formula, system, method, remark, segregation energy from a substitutional site in bulk Al (negative if bound) (most stable site) [eV]
solute Cu atom at the [1-10] symmetric tilt CSL boundary Σ19(331) in FCC Al, 1 solute atom per 0.87 nm², r2SCAN, this method missed its lab check, -0.35